[HSE06] an As dangling bond (backed by three Ga) with added H near the interface of HfO2 on GaAs(110), 1.1 Å into the GaAs from interface 2, the lower (110) face of GaAs against HfO2 (remark: one site in one model; shallow levels aren't counted; a lower structure may be missing): defect charge q stable over the whole GaAs bandgap = 0.00 e